{"formula": "a-InGaZnO (In:Ga:Zn = 2:1:2)", "case": "Ga atom (bonded to 4 O; to 5 O without the defect; 2.21 Å from the defect) at an O vacancy (charge 0; the missing O was bonded to 2 In and 2 Ga; nearest metals In at 1.9 Å, Ga at 2.1 Å, Ga at 2.2 Å, In at 2.4 Å and Zn at 2.9 Å)", "xc": "HSE06 on r²SCAN geometries", "remark": "such values missed their lab check; a learned potential made the glass; it may ionize in a larger cell; the sign means little, as η is near 1", "⁷¹Ga QCC (C_Q) [MHz]": 16.2}
{"formula": "amorphous SiO2 with a surface OH density of 4.1 nm⁻²", "case": "reaction O-H* + O-SnMe3* → (O)2SnMe2* + CH4 (later ligand exchange; following O-H* + SnMe4 → O-SnMe3* + CH4; the grafted Sn is bonded to one O of the surface), cell area 1.45 nm²", "xc": "r²SCAN+rVV10", "remark": "one patch of a glass that a learned potential made", "saddle-point distance R(H···C) of the bond formed in the reaction [Å]": 1.48, "saddle-point distance R(Sn···O) of the bond formed in the reaction [Å]": 2.22, "saddle-point distance R(O···H) of the bond broken in the reaction [Å]": 1.15, "saddle-point distance R(Sn···C) of the bond broken in the reaction [Å]": 2.42, "lower bound on the imaginary barrier frequency ω‡ [cm^-1]": 1097}
{"formula": "tetragonal Mo1 Si2", "sg": "I4/mmm", "case": "vacancy-mediated migration of Sc, Mo-site substitutional–vacancy pair, vacancy also on the Mo site", "xc": "PBEsol on r²SCAN geometries", "remark": "not checked against measurements; may not be converged with the cell's size", "solute–vacancy binding enthalpy at 0 K (positive when the pair is bound) [eV]": 0.16}
{"formula": "amorphous Ga-Zn oxide (Ga:Zn = 2:1)", "case": "Ga atom (bonded to 4 O; 3.69 Å from the defect) at an O vacancy holding one H (charge +1; as H on metal; the missing O was bonded to 2 Ga and 1 Zn; nearest metals Ga at 1.7 Å, Zn at 3.0 Å, Ga at 3.0 Å, Ga at 3.2 Å and Ga at 3.5 Å)", "xc": "r²SCAN", "remark": "not checked against measurements; a learned potential made the glass; includes a lasting rearrangement of the glass; without the cell's charged background, about 0.2 eV higher per unit of positive charge; with the core hole its sign may differ", "initial-state Ga 1s core-level shift (CLS) from the mean Ga binding energy in the defect-free film [eV]": 0.09, "initial-state Ga 1s core-level shift (CLS) from the same atom's binding energy in the pristine structure [eV]": 0.15}
{"formula": "the aqueous cleavage of the W-O bond of WO2(OH)-OWO2OH (a cluster model of WO3) by NH3", "case": "3 further explicit waters, etchant at 1 mol/L, a path on which the metal first binds the new group", "xc": "r²SCAN-D4/SMD//B3LYP-D4", "remark": "this method missed its lab check; the metal has fewer neighbors than in many solids, so may react far more easily than its film; the metal may hold too few waters; ωB97M-V's barriers on metals are below measured ones; forms with a further bridge, which can be much lower, were left out", "Δ‡G at 25 °C (greatest increase from the reactants or any preceding local minimum) [kJ mol⁻¹]": 62.4, "log₁₀(k_TST/s⁻¹) per bond (25 °C, [etchant] = 1 M)": 1.9}
{"formula": "gas-phase abstraction pathway from AlH(CH3)2 + CF3 to Al(CH3)2 + CHF3", "xc": "ωB97M-V//ωB97X-D3(BJ)", "remark": "this method missed its lab check on activation energies", "ΔH‡ (298 K, doublet path, vs. separated reactants) [kJ mol⁻¹]": 2.0}
{"formula": "β-Ga2O3", "sg": "C2/m", "case": "Ca on Ga's site next to interstitial H, charge +1, spin 1/2, on the Ga site with 6 O at a mean 2.00 Å, about C1 symmetry, nucleus: Ga with 6 O at 1.94 to 2.07 Å, 2.07 Å from the atom with the most spin", "xc": "r²SCAN on HSE06 geometries", "CQ(⁶⁹Ga) [MHz]": 13.8, "net spin within the atom's Voronoi cell [electrons]": -0.006}
{"formula": "bare cubic TaN(100), distorted", "case": "surface Ta atom (bonded to 5 N and H, and to C of the adsorbate; 0.6 Å below the adsorbate-free surface's top heavy atom) beside intact adsorbed GaEt3, coverage 0.65 per nm²", "xc": "RPBE ΔSCF on r²SCAN+rVV10 geometries", "remark": "its lab check passed, but had no case like this; the thin slab distorts; the surface is metastable, as it has a lower form; the slab is probably too thin, so it may be 0.4 eV off; its calibration, in a metal, may not carry over", "Ta 4f7/2 binding energy (referenced to the Fermi level, calibrated to one measured line) [eV]": 23.81}
{"formula": "a single Mg adatom at a close-packed step of W(110)", "xc": "transition-state theory on RPBE with r²SCAN+rVV10's prefactor", "remark": "the same calculation in r2SCAN+rVV10 missed its lab check on barriers", "jump rate per path over the step edge to the lower terrace at 25 °C [s⁻¹]": 11000, "jump rate per path over the step edge to the lower terrace at 100 °C [s⁻¹]": 570000, "jump rate per path over the step edge to the lower terrace at 250 °C [s⁻¹]": 5.2e+07, "jump rate per path over the step edge to the lower terrace at 400 °C [s⁻¹]": 6.4e+08}
{"formula": "4H-SiC", "sg": "P6_3mc", "case": "vacancy–S complex (V(C)–S(C)), 4H polytype, charge 0, on the C site with 4 Si at 1.88 to 1.90 Å, atom: C with 4 Si at 1.86 to 2.20 Å, 3.0 Å from the defect", "xc": "PBEsol ΔSCF on r²SCAN geometries", "remark": "such values missed their lab check", "C 1s core-level shift relative to the same site in the perfect crystal [eV]": -0.45, "ΔEB(C 1s) relative to the perfect-crystal C site average [eV]": -0.42}
{"formula": "α-Al2O3(0001) bearing 15.3 bridging OH per nm² (hydroxylated)", "case": "reaction O-H* + WCl6 → O-WCl5* + HCl (first ligand exchange), cell area 1.37 nm²", "xc": "HSE06-D3(BJ)//r²SCAN+rVV10", "remark": "not checked against measurements; other bonds change too", "reaction energy from separated reactants to separated products [eV]": -1.18, "reaction energy ΔEr before product desorption, referenced to the separated reactants [eV]": -1.65, "desorption energy of the gas-phase product [eV]": 0.47}
{"formula": "second intermediate minimum on the reaction profile for Si–N scission by HF2⁻ in the water-solvated silicon nitride model cluster Si(OH)3-NHSiH3", "case": "1 further explicit water, etchant at 1 mol/L, associative path; at this point: adduct", "xc": "ωB97M-V/SMD//B3LYP-D4", "WBI(Si–N_leaving)": 0.39, "IAO partial charge of the central Si [e]": 1.90, "IAO partial charge of the leaving nitrogen atom [e]": -0.96, "Wiberg bond order of the new Si–F bond": 0.51}
{"formula": "HfZrO4", "sg": "Pc", "case": "Ta on Hf's site next to a vacancy of O, polar orthorhombic phase, Hf and Zr in alternate (001) planes, charge -3, on the O site with 2 Zr at 2.04 to 2.16 Å and 1 Hf at 2.13 Å", "xc": "r²SCAN", "remark": "such values missed their lab check", "O 1s binding energy shift relative to defect-free bulk in the initial-state approximation (single atom 4.9 Å from the defect centre) [eV]": -0.57, "O 1s binding energy shift relative to defect-free bulk in the initial-state approximation (single atom 5.3 Å from the defect centre) [eV]": -0.58}
{"formula": "bare AlN(10-10)", "case": "ordered monolayer of the carboxylic acid C5H10O2 (R-COOH → RCOO* + H*, R = butyl, H* on a surface anion), 3.24 molecules per nm², 1 per cell", "xc": "optB88-vdW on rev-vdW-DF2 geometries", "remark": "this kind of calculation missed its lab check; such changes were mostly too negative", "work function shift ΔΦ on coating (vacuum-level step, excluding band bending) [eV]": -1.50}
{"formula": "monoclinic HfO2", "case": "H–Ca complex (H(i)–Ca(Hf)), charge 0, spin 1/2, about C1 symmetry, nucleus: O with 1 H at 1.78 Å, 2 Hf at 2.02 to 2.07 Å and 1 Ca at 2.24 Å, 2.76 Å from the atom with the most spin", "xc": "HSE06", "remark": "this charge is never the stable one", "p-orbital spin population in the atom's PAW sphere [electrons]": 0.016}
{"formula": "bare (111)-oriented iridium surface", "case": "ordered monolayer of the carboxylic acid C12H22O2 (R-COOH → RCOO* + ½ H2, R = undec-10-enyl), 5.24 × 10¹⁴ molecules/cm², 1 per cell", "xc": "optB88-vdW on rev-vdW-DF2 geometries", "remark": "this kind of calculation missed its lab check; such changes were mostly too negative; noisy by about 0.05 eV", "Φ_coated − Φ_uncoated [eV]": -1.84}
{"formula": "wurtzite GaN", "sg": "P63mc", "case": "Ir on Ga's site, charge +1, spin 1/2, about Cs symmetry, nucleus: N with 1 Ir at 1.97 Å and 3 Ga at 1.98 to 1.99 Å, 1.97 Å from the atom with the most spin", "xc": "r²SCAN on HSE06 geometries", "remark": "in a test radical the isotropic part was over 25% off the all-electron value", "¹⁴N Fermi contact hyperfine constant [MHz]": 3.26, "axial part b of the ¹⁴N hyperfine interaction (A∥ = a_iso + 2b) [MHz]": 2.92}
{"formula": "the gas-phase ion-pair formation e⁻ + HfBr(NMe2) → HfBr⁻ + NMe2⁺ (rearranged) + e⁻", "xc": "CCSD(T)//ωB97X-D3(BJ)", "remark": "not checked against measurements; the spin-orbit correction may lower a closed shell slightly too much", "thermochemical threshold at 0 K [eV]": 9.36}
{"formula": "cubic Al1 Sc1", "sg": "Pm-3m", "case": "isolated [100] wire in vacuum, 1.08 nm in diameter,, modeled as a periodic Al8Sc8 cell of 16 atoms", "xc": "PBEsol on rescaled r²SCAN geometries", "remark": "functionals differ widely on its moments; its moments gain little, and may vanish with more k-points", "DOS at EF [states/(eV atom)]": 0.875}
{"formula": "Aurivillius-phase SrBi2Ta2O9", "sg": "Cmc2_1", "case": "Cu at the Bi position (Cu(Bi))", "xc": "HSE06", "remark": "a charge may not be stable; a further charge may be stable; this method missed its lab check", "most positive thermodynamically stable charge state [e]": 4, "lowest stable charge state [e]": -2}
{"formula": "Cu", "sg": "Fm-3m", "case": "triangular 15-atom Cu island on the (111) surface, unreconstructed, one layer high on the crystal's own sites, 6×6 cell, bounded by B steps (triangular microfacets)", "xc": "GGA-PBEsol", "E_vac − EF [eV]": 4.51}
{"formula": "bare MgO(100) surface", "case": "surface Mg atom (bonded to 5 O, and to C of the adsorbate; 0.2 Å above the adsorbate-free surface's top heavy atom) beside intact adsorbed hexafluorobutadiene, adsorbate coverage of 0.71 per nm²", "xc": "HSE06 ΔSCF on r²SCAN+rVV10 geometries", "remark": "its lab check passed, but had no case like this; at best metastable, as a reacted form is lower", "XPS chemical shift of Mg 2p3/2 from the substrate component [eV]": 0.79}
{"formula": "BN", "sg": "F-43m", "case": "B on N's site, net spin 0 μB at charge +2 and 1 μB at charge +1", "xc": "r²SCAN", "remark": "the spin is unsure; one charge would lose its carrier to a band", "configuration-coordinate difference ΔQ between the q = +2 and q = +1 equilibrium geometries [amu^½ Å]": 0.76, "maximum atomic displacement between charge states +2 and +1 [Å]": 0.17}
{"formula": "otherwise clean GaN(10-10) with one Sc atom in the nearest like top site that isn't bonded to the site", "case": "reaction CH3* + H* → CH4(g) (recombinative desorption) at two bonded surface atoms (Ga-CH3 and N-H), 1.32 nm² supercell", "xc": "transition-state theory on HSE06-D3(BJ)//r²SCAN+rVV10", "remark": "r2SCAN+rVV10 missed its lab check on barriers", "log10 of the rate constant in s⁻¹ at 700 °C": 0.9, "log10 of the rate constant in s⁻¹ at 900 °C": 3.0, "log10 of the rate constant in s⁻¹ at 1100 °C": 4.5}